First-principles data

We ran transition-state theory on rev-vdW-DF2//r²SCAN+rVV10 on the reaction O-H* + MoCp2H2 → O-MoH2(C5H5)* + CpH (MoCp2H2 = bis(cyclopentadienyl)dihydridomolybdenum) at a full inhibitor layer of aniline (bound by aniline + OH* → C6H6N* + H2O; 4.5 per nm²) on amorphous Al$_{2}$O$_{3}$ with 7.2 OH per 100 Å² of surface (1.11 nm² cell, gas at 10 Pa) (remark: not checked against measurements; from a constrained structure, not a true saddle; one patch of a glass that a learned potential made; the slab has a lower form; with estimated vibrations) and found that its lg(k/s⁻¹) for the reaction starting from the adsorbed state, 250 °C is -62.7.
When the reaction [C6H17N2Si]* + HfCp(NMe2)3 → NMe2* + [C6H17N2Si]Hf(C5H5)(NMe2)2* (HfCp(NMe2)3 = (cyclopentadienyl)tris(dimethylamido)hafnium) at a full inhibitor layer of bis(dimethylamino)dimethylsilane (bound by SiMe2(NMe2)2 → SiC6H17N2* + ½ H2; 1.9 per nm²) on Ru (0001), bare (1.57 nm² cell, gas at 10 Pa) is calculated with transition-state theory on rev-vdW-DF2//r²SCAN+rVV10 (remark: not checked against measurements; a structure isn't fully relaxed; from a constrained structure, not a true saddle; with estimated vibrations), the lg(k/s⁻¹) for the reaction starting from the adsorbed state, 250 °C is -23.1.
We ran transition-state theory on optB88-vdW//r²SCAN+rVV10 on the reaction Hf(NEtMe)4 → Hf(NEtMe)3* + NEtMe* (Hf(NEtMe)4 = tetrakis(ethylmethylamido)hafnium) at a full inhibitor layer of acetic acid (bound by AcOH → C2H3O2* + ½ H2; 7.4 per nm²), less one molecule per cell, on W (110), bare (1.48 nm² cell, gas at 10 Pa) (remark: not checked against measurements; from a constrained structure, not a true saddle; the inhibitors move aside, over an unknown barrier; with estimated vibrations) and found that its lg(k/s⁻¹) for the reaction starting from the adsorbed state, 250 °C is -39.7.
When the reaction [C6H17N2Si]* + CoCp2 → C5H5* + [C6H17N2Si]Co(C5H5)* (CoCp2 = bis(cyclopentadienyl)cobalt) at a full inhibitor layer of bis(dimethylamino)dimethylsilane (bound by SiMe2(NMe2)2 → SiC6H17N2* + ½ H2; 0.7 per nm²) on Co (0001), bare (1.47 nm² cell, gas at 10 Pa) is calculated with transition-state theory on optB88-vdW//r²SCAN+rVV10 (remark: not checked against measurements; with estimated vibrations), the lg(k/s⁻¹) for the reaction starting from the adsorbed state, 250 °C is -1.3.
When the reaction N-H* + MoO2Cl2 → N-MoO2Cl* + HCl at a full inhibitor layer of acetylacetone (enol) (bound by Hacac + NH2* → C5H7O2* + NH3; 3.4 per nm²) on amorphous Si$_{3}$N$_{4}$ surface with 4.3 NH$_{2}$ nm⁻² and 4.3 NH nm⁻² (1.16 nm² cell, gas at 10 Pa) is calculated with transition-state theory on optB88-vdW//r²SCAN+rVV10 (remark: not checked against measurements; from a constrained structure, not a true saddle; its edge-sharing tetrahedra may be unusually reactive; one patch of a glass that a learned potential made; the slab has a lower form; with estimated vibrations), the lg(k/s⁻¹) for the reaction starting from the adsorbed state, 400 °C is -15.8.
When the reaction O-[C3H9Si]* + Hf(NMe2)4 → O-Hf(NMe2)3* + [C3H9Si]NMe2 (Hf(NMe2)4 = tetrakis(dimethylamido)hafnium) at a full inhibitor layer of (dimethylamino)trimethylsilane (bound by SiMe3(NMe2) + H* → SiC3H9* + C2H7N; 0.7 per nm²) on methylated amorphous SiO2 (a model of SiOCH), with 2.8 Si-CH3 and 1.4 OH per nm² (1.45 nm² cell, gas at 10 Pa) is calculated with transition-state theory on rev-vdW-DF2//r²SCAN+rVV10 (remark: not checked against measurements; an unconfirmed saddle; one patch of a glass that a learned potential made; the slab may have a lower form; with estimated vibrations), the lg(k/s⁻¹) for the reaction starting from the adsorbed state, 250 °C is -5.2.
We ran transition-state theory on rev-vdW-DF2//r²SCAN+rVV10 on the reaction O-[C4H12NSi]* + HfCl4 → O-HfCl3* + [C4H12NSi]Cl* at a full inhibitor layer of bis(dimethylamino)dimethylsilane (bound by SiMe2(NMe2)2 + H* → SiC4H12N* + C2H7N; 2.0 per nm²) on amorphous TiO$_{2}$ with 4.1 OH per 100 Å² of surface (1.46 nm² cell, gas at 10 Pa) (remark: not checked against measurements; one patch of a glass that a learned potential made; with estimated vibrations) and found that its lg(k/s⁻¹) for the reaction starting from the adsorbed state, 250 °C is 3.9.
When the reaction Si(nPr)(OMe)3 → Si(nPr)(OMe)2* + OMe* (opening one of the surface's Si-Si bonds; Si(nPr)(OMe)3 = trimethoxy(propyl)silane) on Si(100)-(2×1), with one H on each dimer atom (1.18 nm² cell, gas at 10 Pa) is calculated with transition-state theory on ωB97M-V//r²SCAN+rVV10 (remark: r2SCAN+rVV10 missed its lab check on sticking probabilities; with estimated vibrations), the lg(k/s⁻¹) for the reaction starting from the adsorbed state, 250 °C is -6.6.